[r²SCAN+rVV10 with HSE06 band edges] cubic GaSb (110) on orthorhombic GeF2 (011): valence band lineup (GaSb measured from GeF2) = 2.69 eV, conduction band lineup (GaSb measured from GeF2) = -1.84 eV
[r²SCAN+rVV10 with HSE06 band edges] rhombohedral RbTbSe2 (0001) on rhombohedral Bi2Te2S (0001) (remark: 4f levels left out): valence band lineup (RbTbSe2 measured from Bi2Te2S) = 1.12 eV, conduction band lineup (RbTbSe2 measured from Bi2Te2S) = 3.42 eV
[hybrid DFT (HSE06)] Sb10Se3 in #166: calculated electronic band gap = 0.00 eV
[r²SCAN+rVV10 with HSE06 band edges] cubic La2Hf2O7 (110) on monoclinic As2Se3 (010): valence band lineup (La2Hf2O7 measured from As2Se3) = -1.07 eV, conduction band lineup (La2Hf2O7 measured from As2Se3) = 2.87 eV
[r²SCAN+rVV10] Im-3m Mo(110) on Pm-3m ScPd3(110): interfacial work of separation = 4.04 J/m2, shortest interfacial contact distance = 2.56 Å, work function of Mo minus that of ScPd3 = 0.0327 eV
[r²SCAN+rVV10] rhombohedral Bi4Se3 (0001)/L12 NbIr3 (111) junction: interfacial work of separation = 1.91 J/m2, shortest interfacial contact distance = 2.68 Å, work function of Bi4Se3 minus that of NbIr3 = -1.20 eV
[r²SCAN+rVV10] Pb (111) coating on MoN (10−11) (δ-MoN type): interfacial work of separation = 1.71 J/m2, work of adhesion Wad (at most 2γ_metal) = 0.931 J/m2, equilibrium contact angle = 0 °, interface spacing = 2.27 Å
[r²SCAN+rVV10] D03 Fe3Si (111)/cubic BaF2 (111) junction: shortest interfacial contact distance = 1.92 Å, interface dipole (ID) = 1.71 eV
[HSE06 + spin-orbit coupling] interface of GaSb with Ga0.9375Al0.0625Sb on a (001) GaSb substrate: conduction band lineup (Ga0.9375Al0.0625Sb measured from GaSb) = 0.0184 eV, valence band lineup (GaSb measured from Ga0.9375Al0.0625Sb) = 0.0323 eV, calculated band gap of GaSb = 0.589 eV, calculated band gap of Ga0.9375Al0.0625Sb = 0.640 eV
[r²SCAN+rVV10 with HSE06 band edges] film of tetragonal MoO2 (100) on tetragonal Sr4P2O (001), coincidence cell 4 (remark: this method failed a lab check: a barrier's change between two metals on one substrate): n-type SBH = 1.63 eV, p-type SBH = 0.274 eV
[r²SCAN+rVV10] cubic NaCl (100)/orthorhombic Ta3N5 (001) junction: interfacial work of separation = 0.672 J/m2, shortest interfacial contact distance = 2.37 Å, interface dipole (ID) = -0.338 eV
[r²SCAN+rVV10 with HSE06 band edges] film of hexagonal NbN (10-10) on orthorhombic KNbO3 (010), coincidence cell 3 (remark: this method failed a lab check: a barrier's change between two metals on one substrate): n-type SBH = -0.167 eV, p-type SBH = 3.46 eV
[DFT (r2SCAN)] Al5LaPt2 in #71 (remark: the crystal is unstable): energy released on reaction with solid magnesium = 0.32 eV per Mg atom
[r²SCAN+rVV10] hexagonal YCu5 (10-10)/rhombohedral NaErS2 (0001) junction (remark: this method failed a lab check: work of separation): interfacial work of separation = 0.543 J/m2
[DFT (r2SCAN)] N8Ti3Y5 in #166: net magnetic moment μ = 0.00 μB/atom
[r²SCAN+rVV10 with HSE06 band edges] NbC (100) contact to ML InSe (remark: this method failed a lab check: a barrier's change between two contacts, against spectra): n-type SBH = -0.0138 eV, p-type SBH = 2.43 eV
[r²SCAN+rVV10] hexagonal LiO (10-10)/tetragonal AlInP2 (100) [zincblende (110)] junction: interfacial work of separation = 0.316 J/m2, shortest interfacial contact distance = 2.26 Å, interface dipole (ID) = -1.29 eV
[r²SCAN+rVV10] Fm-3m Au(110) on F-43m GaAs(110) (remark: this method failed a lab check: work of separation): interfacial work of separation = 1.32 J/m2
[r²SCAN+rVV10] orthorhombic LaRh (010)/β-BeO2H2 (001) junction: shortest interfacial contact distance = 2.30 Å, interface dipole (ID) = -0.00310 eV
[r²SCAN+rVV10 with HSE06 band edges] cubic ZrO2 (110) on rhombohedral RhF3 (10-14): valence band lineup (ZrO2 measured from RhF3) = -0.162 eV, conduction band lineup (ZrO2 measured from RhF3) = 1.63 eV
[r²SCAN+rVV10 with HSE06 band edges] SnS2 on MgAl2S4 (remark: this method failed a lab check: barrier for holes): valence band lineup (MgAl2S4 measured from SnS2) = 1.44 eV
[r²SCAN+rVV10 with HSE06 band edges] P63/mmc ScAl3C3(0001) on Fd-3m ZnFe2O4(111): valence band lineup (ScAl3C3 measured from ZnFe2O4) = 1.47 eV, conduction band lineup (ScAl3C3 measured from ZnFe2O4) = -0.687 eV
[r²SCAN+rVV10] α-Al (100)/monoclinic Ta2O5 (110) junction, coincidence cell 3: shortest interfacial contact distance = 1.78 Å, interface dipole (ID) = 0.853 eV
[DFT (r2SCAN)] N4YZr4 in #12: ΔHf = -1.73 eV atom⁻¹
[r²SCAN+rVV10 with HSE06 band edges] tetragonal CuBSe2 (101) on orthorhombic GeS (001): valence band lineup (CuBSe2 measured from GeS) = -0.0565 eV, conduction band lineup (CuBSe2 measured from GeS) = 0.600 eV
[r²SCAN+rVV10 with HSE06 band edges] Fm-3m Cs2ZrCl6(111) on P-62m CaAgP(10-10): valence band lineup (Cs2ZrCl6 measured from CaAgP) = -4.59 eV, conduction band lineup (Cs2ZrCl6 measured from CaAgP) = 0.193 eV
[r²SCAN+rVV10] orthorhombic YGe3 (001)/fcc Au (100) junction: interfacial work of separation = 2.22 J/m2, shortest interfacial contact distance = 2.50 Å, work function of YGe3 minus that of Au = -1.10 eV
[a dielectric-dependent hybrid + spin-orbit coupling] Y0.5Bi0.5Al0.25Sc0.75O3/BaTiO3 on KTa0.75Nb0.25O3(001) (remark: this method failed a lab check: barrier for electrons): conduction band lineup (BaTiO3 measured from Y0.5Bi0.5Al0.25Sc0.75O3) = -1.47 eV
[r²SCAN+rVV10] cubic Cs2PbCl6 (110)/cubic BaSnO3 (110) junction: interfacial work of separation = 0.696 J/m2, shortest interfacial contact distance = 2.10 Å, interface dipole (ID) = -0.355 eV
[r²SCAN+rVV10] tetragonal Ti5Te4 (110)/tetragonal CaO2 (001) junction (remark: this method failed a lab check: work of separation): interfacial work of separation = 2.29 J/m2
[r²SCAN+rVV10 with HSE06 band edges] film of cubic Ir (110) on orthorhombic Ag2SO4 (111) (remark: this method failed a lab check: a barrier's change between two metals on one substrate): n-type SBH = 1.19 eV, p-type SBH = 1.97 eV
[HSE06 + spin-orbit coupling] interface of Ga0.3125Al0.6875Sb with AlSb on a (001) InAs substrate: conduction band lineup (AlSb measured from Ga0.3125Al0.6875Sb) = -0.0247 eV, valence band lineup (Ga0.3125Al0.6875Sb measured from AlSb) = 0.146 eV, calculated band gap of Ga0.3125Al0.6875Sb = 1.30 eV, calculated band gap of AlSb = 1.42 eV